Calculated properties

tetragonal strontium tin oxide (I4/mcm, No. 140); PBEsol+U; highest zone-center phonon frequency of the computed cell: 729.2 cm⁻¹
InSbTeSSe (Pm, No. 6); rVV10; highest zone-center phonon frequency of the computed cell: 281.3 cm⁻¹
Ba3HfTiSnO9 (P3m1, No. 156); r2SCAN; highest zone-center phonon frequency of the computed cell: 782.8 cm⁻¹; ΔE_mix vs. P-3m1 Ba3HfSn2O9 and P-3m1 Ba3HfTi2O9: -1.105 meV atom⁻¹
NaAgAl2S2Te2 (C2, No. 5); r2SCAN; highest zone-center phonon frequency of the computed cell: 430.7 cm⁻¹